{"compound": "otherwise H-terminated Si(001)-(2×1) with nonrebonded SB steps", "system": "reaction C2H2(g) → C2H2* (addition to dangling bonds; one C atom bonds to each site) at two neighbouring atoms of a step's edge (bare Si and bare Si), A = 4.73 nm² per surface cell", "method": "r²SCAN+rVV10", "zero-point correction to the activation barrier (from the adsorbed state) [eV]": -0.03, "zero-point correction to the transition-state energy (relative to the separated reactants) [eV]": 0.01, "zero-point correction to the reaction energy (from the separated reactants to the product) [eV]": 0.14}
{"compound": "H-covered Si(110) surface, apart from the reacting sites", "system": "reaction F* + H* → HF(g) (recombinative desorption) at two bonded surface atoms (Ge-F and Ge-H), A = 1.25 nm² per surface cell", "method": "r²SCAN+rVV10", "zero-point correction to the activation barrier [eV]": -0.08, "zero-point correction to the reaction energy (to the separated products) [eV]": -0.02}